cadmium ferrite (CdFe$_{2}$O$_{4}$) in I4$_{1}$/amd, #141, (001) biaxial strain, ε = +1%
functional: DFT (PBEsol)
volume: 11.7 Å³ per atom